First-principles data

a-Ti₀.₇₃Bi₀.₁₉W₀.₀₈O₁.₉₉ by r2SCAN with HSE06's shift (remark: a learned potential made the glass) => computed optical band gap E_g from the Tauc plot 3.84 eV, real part of the refractive index at 633 nm 2.389
a-S₀.₅₇Ag₀.₂Ge₀.₁₂Si₀.₁₁ by r2SCAN with HSE06's shift (remark: a learned potential made the glass; this method failed a lab check: Tauc gap, between like materials) => computed optical band gap E_g from the Tauc plot 1.90 eV
a-Si₀.₆₇B₀.₂₃P₀.₁O₁.₉₃ by r2SCAN with HSE06's shift (remark: a learned potential made the glass) => computed optical band gap E_g from the Tauc plot 7.94 eV, real part of the refractive index at 633 nm 1.469
amorphous Ti55Hf27Al18 oxide by r2SCAN with HSE06's shift (remark: a learned potential made the glass) => computed optical band gap E_g from the Tauc plot 4.24 eV, real part of the refractive index at 633 nm 2.210
amorphous Si oxynitride with 12% N by r2SCAN with HSE06's shift (remark: a learned potential made the glass) => computed optical band gap E_g from the Tauc plot 6.49 eV, real part of the refractive index at 633 nm 1.543
amorphous silicon yttrium aluminum oxynitride (Y/(Si+Y+Al) = 0.27, Al/(Si+Y+Al) = 0.08, N/(N+O) = 0.2) by r2SCAN with HSE06's shift (remark: a learned potential made the glass) => computed optical band gap E_g from the Tauc plot 5.34 eV, real part of the refractive index at 633 nm 1.760
a-Se₀.₄₉Ge₀.₃₆Ga₀.₀₉As₀.₀₆ by r2SCAN with HSE06's shift (remark: a learned potential made the glass; this method failed a lab check: Tauc gap, between like materials) => computed optical band gap E_g from the Tauc plot 0.984 eV
amorphous Si66Al34 oxynitride with 45% N by r2SCAN with HSE06's shift (remark: a learned potential made the glass) => computed optical band gap E_g from the Tauc plot 5.34 eV, real part of the refractive index at 633 nm 1.797
a-S-Te-Ge (40 at.% Te and 10 at.% Ge, balance S) by r2SCAN with HSE06's shift (remark: a learned potential made the glass; this method failed a lab check: Tauc gap, between like materials) => computed optical band gap E_g from the Tauc plot 0.834 eV
amorphous Hf48Nb22La20Ti10 oxide by r2SCAN with HSE06's shift (remark: a learned potential made the glass) => computed optical band gap E_g from the Tauc plot 4.51 eV, real part of the refractive index at 633 nm 2.141
amorphous B68Si32 oxide by r2SCAN with HSE06's shift (remark: a learned potential made the glass) => computed optical band gap E_g from the Tauc plot 8.19 eV, real part of the refractive index at 633 nm 1.456
amorphous As50Sb11Sn9Te30 by r2SCAN with HSE06's shift (remark: a learned potential made the glass; this method failed a lab check: Tauc gap, between like materials) => computed optical band gap E_g from the Tauc plot 0.444 eV
amorphous Hf86Si14 oxide by r2SCAN with HSE06's shift (remark: a learned potential made the glass) => computed optical band gap E_g from the Tauc plot 5.67 eV, real part of the refractive index at 633 nm 1.995
amorphous Si72Y28 oxynitride with 35% N by r2SCAN with HSE06's shift (remark: a learned potential made the glass) => computed optical band gap E_g from the Tauc plot 4.87 eV, real part of the refractive index at 633 nm 1.846
a-Zr₀.₆₅Ti₀.₂₂Ta₀.₁₃O₂.₀₆ by r2SCAN with HSE06's shift (remark: a learned potential made the glass) => computed optical band gap E_g from the Tauc plot 4.46 eV, real part of the refractive index at 633 nm 2.240
a-Zr₀.₅Ti₀.₃₃W₀.₁₇O₂.₁₇ by r2SCAN with HSE06's shift (remark: a learned potential made the glass) => computed optical band gap E_g from the Tauc plot 4.08 eV, real part of the refractive index at 633 nm 2.233
amorphous Si59B24Zr17 oxide by r2SCAN with HSE06's shift (remark: a learned potential made the glass) => computed optical band gap E_g from the Tauc plot 6.04 eV, real part of the refractive index at 633 nm 1.591
a-B₀.₄₃Al₀.₂₉Si₀.₂₈O₁.₆₄ by r2SCAN with HSE06's shift (remark: a learned potential made the glass) => computed optical band gap E_g from the Tauc plot 7.06 eV, real part of the refractive index at 633 nm 1.505
glassy Ta2O5–GeO2–La2O3–SiO2 (36 mol% Ta2O5, 40.3 mol% GeO2, 7.9 mol% La2O3, 15.8 mol% SiO2) by r2SCAN with HSE06's shift (remark: a learned potential made the glass) => computed optical band gap E_g from the Tauc plot 5.04 eV, real part of the refractive index at 633 nm 1.900
amorphous Sb32Ga18Te50 by r2SCAN with HSE06's shift (remark: a learned potential made the glass; this method failed a lab check: Tauc gap, between like materials) => computed optical band gap E_g from the Tauc plot 0.724 eV
amorphous Zr51Bi29Ti20 oxide by r2SCAN with HSE06's shift (remark: a learned potential made the glass) => computed optical band gap E_g from the Tauc plot 3.87 eV, real part of the refractive index at 633 nm 2.297
a-Ge₀.₄₂Se₀.₃₂Ga₀.₂₆ by r2SCAN with HSE06's shift (remark: a learned potential made the glass; this method failed a lab check: Tauc gap, between like materials) => computed optical band gap E_g from the Tauc plot 0.822 eV
a-Si₀.₆Ca₀.₃₁Zn₀.₀₉O₁.₆ by r2SCAN with HSE06's shift (remark: a learned potential made the glass) => computed optical band gap E_g from the Tauc plot 5.65 eV, real part of the refractive index at 633 nm 1.605
amorphous Al69Zn31 oxide by r2SCAN with HSE06's shift (remark: a learned potential made the glass) => computed optical band gap E_g from the Tauc plot 4.18 eV, real part of the refractive index at 633 nm 1.744
amorphous silicon strontium aluminum oxynitride (Sr/(Si+Sr+Al) = 0.12, Al/(Si+Sr+Al) = 0.1, N/(N+O) = 0.72) by r2SCAN with HSE06's shift (remark: a learned potential made the glass) => computed optical band gap E_g from the Tauc plot 4.60 eV, real part of the refractive index at 633 nm 1.884
amorphous Sb52S39Te9 by r2SCAN with HSE06's shift (remark: a learned potential made the glass; this method failed a lab check: Tauc gap, between like materials) => computed optical band gap E_g from the Tauc plot 0.691 eV
amorphous Sb25Ag7Ge7Se61 by r2SCAN with HSE06's shift (remark: a learned potential made the glass; this method failed a lab check: Tauc gap, between like materials) => computed optical band gap E_g from the Tauc plot 1.37 eV
amorphous Zr50Bi25Ti25 oxide by r2SCAN with HSE06's shift (remark: a learned potential made the glass) => computed optical band gap E_g from the Tauc plot 3.84 eV, real part of the refractive index at 633 nm 2.329
amorphous Si61K30Al9 oxide by r2SCAN with HSE06's shift (remark: a learned potential made the glass) => computed optical band gap E_g from the Tauc plot 6.26 eV, real part of the refractive index at 633 nm 1.478
amorphous Si72B28 oxynitride with 51% N by r2SCAN with HSE06's shift (remark: a learned potential made the glass) => computed optical band gap E_g from the Tauc plot 4.94 eV, real part of the refractive index at 633 nm 1.771
amorphous silicon yttrium oxynitride (Y/(Si+Y) = 0.07, N/(N+O) = 0.69) by r2SCAN with HSE06's shift (remark: a learned potential made the glass) => computed optical band gap E_g from the Tauc plot 4.77 eV, real part of the refractive index at 633 nm 1.898
amorphous Si85Ge15 oxide by r2SCAN with HSE06's shift (remark: a learned potential made the glass) => computed optical band gap E_g from the Tauc plot 6.30 eV, real part of the refractive index at 633 nm 1.491